{"compound": "niggliite (SnPt)", "measured": "density = 13.18 g/cm³ (niggliite, nickeline group)", "method": "DFT (r2SCAN)", "volumetric mass density [g/cm³]": 12.84, "E_compound − E_competing phases [meV atom⁻¹]": -84, "cohesive energy E_c [eV per atom]": 5.08, "density of states at the Fermi level [per eV per atom]": 0.34}
{"compound": "BeAl2C2", "space_group": "I-42d", "method": "DFT (r2SCAN)", "K_0 [GPa]": 178}
{"compound": "(NH4)8TcO4(IO4)7", "space_group": "P-4", "method": "HSE06+D3", "volumetric mass density [g/cm³]": 3.08}
{"compound": "hexagonal Sn3Zr2Hf4N4", "space_group": "P-6m2", "system": "no spin", "method": "DFT (r2SCAN)", "volume [A^3/atom]": 16}